Simulation summary

Within BSE on r2SCAN, CuBe2GaSe4 (I-4) (element: Be, site: Be2) is found to have a depth of the Be K edge's first peak under the conduction band by the Bethe-Salpeter equation of -0.3 eV and a linear dichroism of the Be K edge of 6.10 Mb.